gaseous [Mg(NEtMe)2]2
functional: PBE0-D3(BJ)
smallest Mg-N interatomic distance, central atom to ligand: 1.915 angstrom
longest Mg–N distance from central atom to ligand: 2.084 angstrom
IAO atomic charge at the Mg centre: 1.55 e
central-atom Mg charge from Bader charge analysis: 1.68 e
central atom–central atom distance: 2.857 angstrom